Simulation summary

When the Ge_Si–Va_Si center in α-quartz silicon(IV) oxide (lowest formation energy configuration for each q) is calculated with DD-r2SCAN (remark: depends on the cell's size; the supercell may bias an open shell's anisotropy; not checked against measurements), the dΔE_f/dε for (001) in-plane biaxial strain (positive in tension), q = -1, ε_F = 0 at the VBM is 199 meV/%, the strain sensitivity of the defect formation energy under [100] uniaxial tensile stress, signed minimum over orientations (q = -1, Fermi level at VBM) is -58 meV/% and the maximum strain derivative of the defect formation energy over orientations, uniaxial tension along [100], charge state -1, Fermi level at the VBM is 308 meV/%.

We ran rev-vdW-DF2 on an ordered monolayer of the thiol C6HF5S (R-SH → RS* + ½ H2, R = pentafluorophenyl) on pristine (111) facet of Al (grafting density 3.63 molecules/nm², 2 per simulation cell) (remark: this kind of calculation missed its lab check; such tilts were far too large) and found that its average inclination of the tails to the substrate normal is 35.5 deg.

When a 3-layer stack of WSe2 in AbA BcB CaC stacking (sites lettered from the bottom, anions in capitals) is calculated with rev-vdW-DF2 (remark: not checked against measurements; sensitive to the choice of valence shells), the layer-layer binding energy per vdW interface is 22.40 meV Å⁻².

When the reaction Sc* + 3 F* + 2 HCOOH(g) → Sc vacancy + ScF(HCOO)2(g) + 2 HF(g) at a top Sc atom (originally bonded to 6 F) on hexacoordinate site on the (100) face of ScF3 (1.62 nm² surface cell) is calculated with rev-vdW-DF2//r2SCAN+rVV10 (remark: r2SCAN+rVV10 missed its lab check on which materials etch; includes a rearrangement of the surface; the vacancy's form may be peculiar to r2SCAN+rVV10), the overall reaction energy per atom removed is 4.01 eV.

When the reaction Sc(Me-amd)Cp2* → Sc(cyclo[CCHCHCHCH])(Me-amd)(Cp)* + H* on Al/Sc-terminated Al3Sc(111) precovered with 2.0 (Cp) per nm² (2.03 nm² cell, Me-amd: N,N'-dimethylacetamidinate) is calculated with rev-vdW-DF2, the d_TS(C-H), breaking bond is 1.75 Å, the abs(ν_imag) at the TS, rigid slab is 694 1/cm, the net QTAIM charge on the adsorbate in the transition state is -1.07 e and the zero-point energy contribution to the forward activation barrier is -0.20 eV.

We ran LAK on r2SCAN geometries on an O atom (bonded to 1 In, 2 Ga and 1 Zn at 1.95 to 2.18 Å) in amorphous indium gallium zinc oxide with an atomic ratio of In:Ga:Zn = 3:2:1 (quenched sample no. 3, free of defects) (remark: such values missed their lab check; a learned potential made the glass) and found that its oxygen-17 quadrupolar coupling C_Q is -3.08 MHz.

When a single Ni adatom on Ir(110) is calculated with RPBE (remark: the same calculation in r2SCAN+rVV10 missed its lab check on metal adatoms), the E_ad, free-atom reference (negative for exothermic adsorption) is -4.278 eV.

We ran DFT (r2SCAN) on the N_O–Na_Zn center in zincite (zinc monoxide) (charge -1, C3v symmetry, atom: the defect's N, with 3 Zn and 1 Na as neighbours) and found that its on-site force constant along the stiffest axis (all other atoms fixed) is 17.7 eV/Å², its self-force constant along the middle principal axis with the rest of the lattice frozen is 17.6 eV/Å² and its smallest eigenvalue of the on-site force-constant matrix with all other atoms held fixed is 7.59 eV/Å².

We ran r2SCAN+rVV10 on the band of the symmetric C-H stretch of CH3 bonded to C (one mode per cell) at the reacting site after the step O-H* + ZnEt2 → O-ZnEt* + C2H6 on a-InGaZnO4 (6.9 OH/nm²) (cell area 1.2 nm²) (remark: not checked against measurements; one small patch, and a learned potential made the glass; noisy force constants; the product may have lower forms) and found that its IR intensity per cell with the field normal to the surface is 4.4 km/mol.

When an O vacancy decorated with 2 F atoms in the interfacial region of HfO2 on Ge(001) (depth 0.4 Å into a-HfO2 above interface 1, the upper Ge(001) face) is calculated with TASK (remark: one site in one model; one charge is only metastable; includes a wider rearrangement of the stack; the same calculation in HSE06 missed its lab check), the energy of the 0/-1 charge transition level above the valence-band maximum of germanium is 0.81 eV.

When the nearest metal to an H on metal at interstitial H (charge -1) in amorphous InGaO_x (In/Ga = 1/2) is calculated with HSE06 on r2SCAN geometries (remark: such values missed their lab check, which had only other elements; a learned potential made the glass; some sites include a lasting rearrangement of the glass; most sites probably have a lower form), the ¹¹⁵In C_Q magnitude (mean of 10 In sites) is 289 MHz, the minimum magnitude of the ¹¹⁵In quadrupolar coupling constant C_Q over 10 In sites is 213 MHz, the ¹¹⁵In nuclear quadrupole coupling constant C_Q (absolute value, maximum over 10 indium sites) is 413 MHz, the spread (1 s.d.) in the absolute value of the nuclear quadrupole coupling constant C_Q of ¹¹⁵In among 10 sites where the atom is indium is 67 MHz, the size of the quadrupole coupling C_Q of ¹¹⁵In, mean over the 3 sites where it's bonded to 4 O and 1 H is 253 MHz and the size of the quadrupole coupling C_Q of ¹¹⁵In, mean over the 6 sites where it's bonded to 5 O and 1 H is 287 MHz.

We ran TASK on interstitial O near the interface of orthorhombic Hf0.5Zr0.5O2(100) on amorphous Al2O3 (4.4 Å into the amorphous Al2O3 from interface 1, bonded to 3 Al at charge 0, bonded to 3 Al at charge -2) (remark: one site in one model; the defect moves or rebonds away from this site; not converged with the cell's size; its depth differs with its charge; the same calculation in HSE06 missed its lab check) and found that its ε(0/-2) − E_VBM (orthorhombic Hf0.5Zr0.5O2) is 1.84 eV.